First-principles data

DD-PBE0 on HSE06 geometries run on diamond (C), complex formed by germanium at a substitutional site and boron at a substitutional site (GeC–BC), charge 0, spin 1/2, about C3v symmetry, nucleus: C with 3 C at 1.51 to 1.52 Å and 1 Ge at 1.78 Å, 2.97 Å from the atom with the most spin, mean of 3 alike finished: carbon-13 contact hyperfine coupling = 4.09 MHz, dipolar part of the ¹³C hyperfine interaction, (A∥ − A_iso)/2 = 3.96 MHz, Voronoi spin population of the atom = 0.028 electrons
PBEsol on HSE06 geometries run on 4H-SiC in P63mc, Si on C's site next to Si on C's site, 4H polytype, charge +1, spin 1/2, on the hexagonal site of C and the hexagonal site of C, about Cs symmetry, nucleus: C with 4 Si at 1.81 to 1.92 Å, 3.21 Å from the atom with the most spin finished: carbon-13 contact hyperfine coupling = 0.19 MHz, dipolar part of the ¹³C hyperfine interaction, (A∥ − A_iso)/2 = 2.72 MHz, Voronoi spin population of the atom = 0.023 electrons